DFT results

Crystal; Space group; Method; Fermi-level DOS including spin-orbit effects [per eV per atom]
Hf4Fe2AsP; Pm; r²SCAN; 0.41
Cd2PoSe; P-4m2; r²SCAN+rVV10; 0.001
ScMgAuGa; F-43m; r²SCAN; 0.31
Ba3Bi5; Fdd2; r²SCAN+rVV10; 0.44